First-principles data

the gas-phase ligand exchange Sc(N(CH3)2)3 + AlH3 → ScH(N(CH3)2)2 + AlH2(N(CH3)2) by ωB97X-D3(BJ) => length of the new scandium–hydrogen bond in the first reaction product 1.87 angstrom, Mayer bond order of the new Sc-H bond in the first product 0.95, Hirshfeld atomic charge of scandium in product 1 0.64 e, newly formed Al–N bond distance in product 2 1.77 angstrom, Mayer bond index for the Al-N bond formed in the second product 1.20, Hirshfeld partial charge q(Al) in the second product 0.49 e